Calculated properties

Formula & Theory & Remark & Energy of formation from Ti(s), CH$_{4}$(g), H$_{2}$O(g) and H$_{2}$(g) [eV] \\
\hline
Ti(CH3CH(CH3)O)2 adsorbed on Si-terminated C49-TiSi2(021) (axes a < c < b) & rev-vdW-DF2 & this method missed its lab check; the surface itself rearranges & 0.18 \\